DFT results

[r2SCAN on r2SCAN+rVV10 geometries] HfO2(-111) (monoclinic, hydroxylated, 2.3 terminal OH nm⁻² + 2.3 bridging OH nm⁻²), surface O atom (bonded to 2 Hf, and to Hf of the adsorbate; 0.6 Å below the adsorbate-free surface's top heavy atom) beside the adsorbed product of the step O-H* + HfI4 → O-HfI3* + HI, 0.76 nm⁻² coverage (remark: the product may have lower forms): Bader charge on O in the ground state = -1.27 e, QTAIM charge of O in the presence of the core hole, including the hole's charge = -0.78 e